We ran r²SCAN on a (001) film of Au4Ag3In2 (about 8 Å thick (on the ordered crystal's own axes), with Ni for the outermost Ag) and found that its work function φ is 4.3 eV.

We ran PBEsol on a (100) film of Au2InSn (about 8 Å thick ({11-20} on the underlying hexagonal axes)) and found that its lattice parameter a is 5.589 Å, its lattice parameter b is 7.387 Å, its mean nearest-neighbor separation is 2.778 Å and its distance between the outermost atomic planes is 6.651 Å.

When Hg replacing In in MgIn2Ga2 (P4/mbm) (1 in 12) is calculated with r²SCAN, the lattice parameter a is 7.324 Å, the lattice parameter c is 4.088 Å, the mean dopant–neighbour distance over the 6 closest atoms is 2.985 Å and the change in cell volume per atom is -0.646 %.

When a neutral vacancy on the Pt sublattice in La2PtAl3 (R-3m) (24-atom cell, from the pure elements) is calculated with PBEsol, the defect formation enthalpy ΔHf is 3.0 eV.

When the (100) surface plane of Pd2CuAl (I4/mmm) (8.0 Å film) is calculated with HSE06, the computed band gap is 0.0 eV.

When Ta3Ag2 (I4/mmm) is calculated with r²SCAN, the lattice parameter a is 3.358 Å, the lattice parameter c is 15.56 Å, the ρ is 14.37 g/cc, the mean nearest-neighbor separation is 2.810 Å and the smallest interatomic separation is 2.798 Å.

When a neutral vacancy on the Ni sublattice (site 1 of 4) in Fe4PdNi7 (P-1) (24-atom cell) is calculated with vdW-DF-cx, the DOS near EF (about ±0.4 eV) is 1.031 states/eV per atom, the electron spin polarization in an energy window around EF is -57.96 %, the total spin moment per cell is 30.85 μ_B and the maximum local spin moment is 2.826 μ_B.

When the (100) surface plane of NpAs2 (P4/nmm) (3.9 Å film) is calculated with PBEsol, the mean nearest-neighbor separation is 2.670 Å, the slab thickness between the outermost nuclei is 2.721 Å and the smallest interatomic separation is 2.581 Å.

When the (101) surface plane of Ir4Al (I4/m) (9.7 Å film) is calculated with PBEsol, the surface energy γ is 3.1 J/m2.

We ran SevenNet-0 (machine-learned potential) on Ca2Pd6As3 (P-62m) and found that its formation energy per atom is -0.7 eV/atom.

We ran HSE06 on AlTiTaO6 (P4_2nm) and found that its computed maximum bandgap in the neighbourhood of the Fermi energy is 3.612 eV and its computed energy gap between occupied and unoccupied states is 3.612 eV.

When Cs replacing Ba (10-fold site) in Ba4OBr6 (P6_3mc) (1 in 16) is calculated with HSE06, the lattice parameter a is 10.46 Å, the lattice parameter c is 7.994 Å, the ⟨dNN⟩ at the dopant site is 3.011 Å and the change in cell volume per atom is 1.108 %.